First-principles data

[r²SCAN+rVV10] amorphous SiO2 with 4.1 OH per nm², band of the Si-O stretch of OH bonded to Si (mixed with the motion of the slab's own bonds; the higher in wavenumber of 2 such; one mode per cell) at the reacting site before the step O-H* + SiCl4 → O-SiCl3* + HCl, 1.5 nm² cell (remark: such values missed their lab check in r2SCAN+rVV10; one small patch, and a learned potential made the glass): harmonic wavenumber = 964 cm-1, harmonic wavenumber with D in place of H = 944 cm-1
[HSE06-D3(BJ)] hydroxylated α-Al2O3(0001), with 15.3 bridging OH per nm², band of the umbrella of CH3 bonded to Si (3 modes per cell) at the reacting site after the step O-H* + SiMe3Cl → O-SiMe3* + HCl, 1.4 nm² cell (remark: such values missed their lab check in r2SCAN+rVV10; the product may have lower forms): harmonic wavenumber (intensity-weighted mean) = 1254 cm-1
[r²SCAN] wurtzite AlN (P63mc), B on Al's site next to interstitial H, charge -1, Cs symmetry, local vibrational mode: the 4th highest of 5, in a phonon gap (remark: its lab check passed, but had no case like this): harmonic wavenumber = 596 cm-1, harmonic wavenumber (¹⁰B in place of ¹¹B at the defect's B) = 602 cm-1, harmonic wavenumber (¹⁵N in place of ¹⁴N at an N 1.64 Å from the defect's B) = 594 cm-1
[GGA-PBEsol] clean Si(001)-2×1, band of the Si-P stretch of PH2 bonded to Si (mixed with the motion of the slab's own bonds; one mode per cell) at the reacting site after the step PH3(g) → PH2* + H* (at the two atoms of one dimer (bare Si and bare Ge)), 2.4 nm² cell (remark: the product may have lower forms): harmonic wavenumber = 453 cm-1